We ran HSE06 on TiIrZn2(110) (F-43m) (12.9 Å film) and found that its calculated band gap is 0.0 eV.
When the (101) surface of PdTl2Br2Cl4 (I4/mmm) (11.3 Å film) is calculated with LDA, the calculated band gap is 1.0 eV.
We ran HSE06 on Ti8In(001) (I4/mmm) (5.9 Å film) and found that its calculated band gap is 0.0 eV.
When MgLa2Y(100) (C2/m) (13.1 Å film) is calculated with HISS, the calculated band gap is 0.0 eV.
We ran r2SCAN+rVV10 on Ti3Cu (P4/mmm) and found that its calculated band gap is 0.0 eV.
When Ta6Mo(10-11) (R-3) (8.2 Å film) is calculated with HSE06, the calculated band gap is 0.0 eV.
When CuTiGe (P63mc) is calculated with HSE06, the calculated band gap is 0.0 eV.
When SrMn2Ge2 (Fmmm) is calculated with HSE06, the calculated band gap is 0.0 eV.
When Ga2V2O7(110) (C2/m) (9.7 Å film) is calculated with HISS, the calculated band gap is 1.3 eV.
When Sr2Ni2As2N(010) (C2/m) (7.9 Å film) is calculated with r2SCAN+rVV10, the calculated band gap is 0.0 eV.
When the (100) surface of HfPd2Cu (I4/mmm) (7.9 Å film) is calculated with r2SCAN, the calculated band gap is 0.0 eV.
When a (100)-oriented slab of Ni5Ge (about 11 Å thick, with Pd for the outermost Ni) is calculated with HISS, the calculated band gap is 0.0 eV.
When SrPdGa2Si (C2) is calculated with r2SCAN+SOC, the calculated band gap is 0.0 eV.
We ran r2SCAN on a (001)-oriented slab of NbRhPt3 (about 8 Å thick ({110} on the underlying tetragonal axes), with Ta for the outermost Nb) and found that its calculated band gap is 0.0 eV.
We ran GW (G₀W₀@r2SCAN) on a 2D sheet of GaAlSe3 (Cmc2_1) (3 layers) and found that its calculated band gap is 3.1 eV.
When MgCo2B2 (I4/mmm) is calculated with SCAN+rVV10, the calculated band gap is 0.0 eV.
We ran HSE06 on Zr2Pt2Ga(100) (C2/c) (13.3 Å film) and found that its calculated band gap is 0.0 eV.
We ran PBEsol on vacancy-ordered double perovskite Rb2SnBr6 (Fm-3m) and found that its calculated band gap is 1.1 eV.
We ran r2SCAN on BaZrWN4(100) (P2_1/m) (10.9 Å film) and found that its calculated band gap is 1.8 eV.
We ran MS1 on Ga4BiSb3S8 (R-3m) and found that its calculated band gap is 0.0 eV.
When Pb2CdSn2S5(11-20) (R-3m) (4.1 Å film) is calculated with r2SCAN, the calculated band gap is 1.9 eV.
We ran HSE06+D3(BJ) on a 2D sheet of HfTaSe2Te2 (Cm) (2 layers) and found that its calculated band gap is 0.0 eV.
When Y4ScCu5(110) (P4/mmm) (9.6 Å film) is calculated with HSE06, the calculated band gap is 0.0 eV.
When Ag4Pd2InSb (Immm) is calculated with HSE06, the calculated band gap is 0.0 eV.